Simulation summary

WIr, slab model of the (100) surface, ~11 Å thick, outermost Ir replaced by Rh | GGA-PBEsol | electron work function: 4.94 eV